First-principles data

non-crystalline InGaZnO4 formed by cooling at 270 kelvin per picosecond, In atom (neighbours O at 2.13, 2.18, 2.19, 2.21 and 2.22 Å; nearest metal Zn at 3.12 Å; 2.1 Å from the defect) at an O vacancy (charge +1; the missing O was bonded to 1 In, 1 Ga and 2 Zn; nearest metals Ga at 1.8 Å, In at 2.1 Å, Zn at 2.3 Å, Zn at 2.5 Å and In at 3.6 Å); HSE06 on r2SCAN geometries (remark: not checked against measurements; a learned potential made the glass; this method's Ga and In couplings were 30 to 70% too small in two measured radicals; the isotropic part lacks core polarization; this form is never the stable one in HSE06); isotropic ¹¹⁵In hyperfine coupling: 728 MHz; principal ¹¹⁵In hyperfine value (smallest in size): 690 MHz; principal ¹¹⁵In hyperfine value (middle in size): 692 MHz; principal ¹¹⁵In hyperfine value (largest in size): 801 MHz